Computed values

With RPBE-D3//r2SCAN+rVV10, we obtain for H2O adsorbed on a clean 4H-SiC (11-20) slab (coverage 0.93 per nm², intact) (remark: the same calculation in r2SCAN+rVV10 missed its lab check; the search probably missed a loosely bound state; at best metastable, as a reacted form is lower in r2SCAN+rVV10) an E_slab+ads − E_slab − E_ads,free of 2.03 eV. With rev-vdW-DF2//r2SCAN+rVV10, we obtain for AlMe3 adsorbed on bare amorphous Al2O3 (coverage 0.90 per nm², intact) (remark: not checked against measurements; one small patch, and a learned potential made the glass; counts from the monomer, though the vapour can be largely dimers; at best metastable, as a reacted form is lower in r2SCAN+rVV10) an E_slab+ads − E_slab − E_ads,free of -2.33 eV.